MACE-MPA-0 (machine-learned potential) gives orthorhombic ordered GaTe0.5Se0.5 (Fmmm) a ΔH_f of -0.35 eV per atom. LDA gives Zr3MoN4 (Cmmm) (remark: doubtful: it includes the strain energy of another functional's geometry) a ΔH_f of -1.79 eV per atom. PBEsol gives tetragonal Cs3Ca2Cl7 (I4/mmm) a ΔH_f of -2.29 eV per atom. PBEsol gives tetragonal K2SnBrClI4 (I4mm) a ΔH_f of -1.14 eV per atom. PBEsol gives ZnNi2O4 (Fd-3m) a ΔH_f of -1.18 eV per atom. PBEsol predicts that Co4OsN4 (P-43m) has a ΔH_f of 0.27 eV per atom. MACE-MPA-0 (machine-learned potential) gives Ge3ZrSn2O9 (Cmmm) a ΔH_f of -1.59 eV per atom. PBEsol predicts that monoclinic ordered Ta2.5Nb0.5CN2 (Cm) (remark: doubtful: it includes the strain energy of another functional's geometry) has a ΔH_f of -1.00 eV per atom.